Calculations on the (21-30) surface plane of In4Mg3 (space group R-3) with r2SCAN+rVV10 yield a surface energy per unit area of 0.62 J/m².
With G₀W₀@r2SCAN (with r2SCAN's spin-orbit coupling added), we obtain for GeAs2O7 (space group P1) a smallest direct bandgap in single-shot GW (G₀W₀) with spin–orbit effects of 5.65 eV and a calculated G₀W₀+SOC gap difference E_g(direct) − E_g(fundamental) of 0.10 eV.
With r2SCAN+U+rVV10, we obtain for the (100) surface plane of Mn13Ge2I24 (space group P1) a surface energy per unit area of 0.11 J/m².
Calculations on AlBaSiO4F (space group P2_1/c) with DFT-r2SCAN yield a formation energy of -3.37 eV/atom.
Calculations on Y7CaSi8Te24 (space group P312) with r2SCAN+rVV10 yield a net magnetization of 0.00 Bohr magnetons per atom.
With DFT-r2SCAN, we obtain for ZrSc2O5 (space group Cmcm) a K_0 of 167 GPa.
With r2SCAN+rVV10, we obtain for Bi7RuO32N8 (space group P2) a D_calc of 6.25 g/cm^3, a signed distance to the hull of all other phases (positive above) of 60 meV/atom and a cohesive energy E_c of 3.96 eV/atom.
Calculations on Nb18Mg7O36 (space group P-3m1) with DFT-r2SCAN yield an area-weighted mean surface energy from the Wulff construction of 0.74 J/m², a proportion of the equilibrium particle surface occupied by the dominant facet type of 64 %, a Wulff shape flatness of 4.13, an elongation of the crystal's equilibrium form of 1, a particle sphericity from the Wulff construction of 0.68 and an E_f of a 5 nm nanoparticle of -2.562 eV/atom.
With DFT-r2SCAN, we obtain for NiSrO3 (space group Pnma) a modulus of elasticity in shear of 51 GPa and a tensile modulus of 130 GPa.
With r2SCAN+rVV10, we obtain for MoV2TiO10 (space group P2_1) a K_0 of 43 GPa.
Calculations on Be3Ag2O4 (space group R-3m) with DFT-r2SCAN yield a volume of 9.9 Å³/atom.
Calculations on BiTlLi4O6 (space group P2/c) with G₀W₀@r2SCAN (with r2SCAN's spin-orbit coupling added) yield a smallest direct bandgap in single-shot GW (G₀W₀) with spin–orbit effects of 1.65 eV and a calculated G₀W₀+SOC gap difference E_g(direct) − E_g(fundamental) of 0.00 eV.
With DFT-r2SCAN, we obtain for ZnSnP2 (space group P-42c) a formation energy of -0.27 eV/atom. Experimentally, ZnSnP2 (I-42d) has a formation enthalpy of -86.6 kJ/mol.
With DFT-PBEsol, we obtain for AgBa3N (space group Pm-3m) a formation energy of -0.28 eV/atom.
Calculations on the (11-20) surface of Ho3Pt2 (space group R-3) with DFT-r2SCAN yield a surface energy per unit area of 1.13 J/m².
Calculations on Tl4P2O7 (space group P-3m1) with DFT-r2SCAN yield a net magnetization of 0.00 Bohr magnetons per atom.
Calculations on Au2CuLa4As8 (space group Cm) with DFT-r2SCAN yield a volume of 23.4 Å³/atom.
With DFT-r2SCAN, we obtain for β-LiPb (space group Pm-3m) a D_calc of 8.01 g/cm^3, a signed distance to the hull of all other phases (positive above) of -27 meV/atom, a cohesive energy E_c of 2.52 eV/atom and a density of states at the Fermi level of 0.32 per eV per atom.
Calculations on AlScCoO4 (space group P2/m) with r2SCAN+U yield a max. atomic moment of 2.49 μ_B, a μ_0M_s of 0.00 T and an E(lowest non-FM order) − E(FM) of -26 meV per magnetic atom.
With DFT-HSE06, we obtain for MgCsSb (space group P4/nmm) a calculated bandgap of 1.34 eV.
With DFT-r2SCAN, we obtain for a neutral vacancy on the selenium sublattice in Mo6YLiSe8 (space group P1) (under selenium-rich conditions) an energy of formation of 3.08 eV.
With r2SCANh, we obtain for Cd26RaS27 (space group Fm-3m) a D_calc of 5.96 g/cm^3 and a signed distance to the hull of all other phases (positive above) of 108 meV/atom.
Calculations on Al3Mg8Cu4SiSe16 (space group Cmm2) with r2SCANh yield a volume of 23.9 Å³/atom.
With DFT-r2SCAN, we obtain for the (100) surface plane of Ti2In2O7 (space group Fd-3m) (remark: perhaps lowered by a distortion) a surface energy per unit area of 1.07 J/m².
Calculations on CoMn (space group Cmmm) with DFT-r2SCAN yield a net magnetization of 0.00 Bohr magnetons per atom.
With DFT-r2SCAN, we obtain for MgSc2C (space group P6_3/mmc) a volume of 19.4 Å³/atom.
Calculations on Ni24OsSi7 (space group Pm-3m) with DFT-r2SCAN yield a modulus of elasticity in shear of 112 GPa and a tensile modulus of 291 GPa.
With DFT-r2SCAN, we obtain for ReW5Si12 (space group Cmmm) a D_calc of 9.97 g/cm^3, a signed distance to the hull of all other phases (positive above) of 23 meV/atom, a cohesive energy E_c of 6.05 eV/atom and a density of states at the Fermi level of 0.19 per eV per atom.
With DFT-r2SCAN, we obtain for the (021) surface of HfTiO4 (space group P2/c) a surface energy per unit area of 1.39 J/m².
Calculations on Na2N2H6Te (space group C2/m) with G0W0 with spin-orbit coupling yield a calculated bandgap of 3.79 eV.
Calculations on the (10-14) surface plane of Hg2Ag2Zr15Sb (space group R-3c) with r2SCAN+rVV10 yield a surface energy per unit area of 1.97 J/m².
With DFT-r2SCAN, we obtain for CoScSi (space group Pnma) a K_0 of 123 GPa.